Calculated properties

In₂V₂O₇ (Fd3̄m, cubic) by r²SCAN (remark: the magnetic order is undecided) => magnetic moment 0.18 μB/atom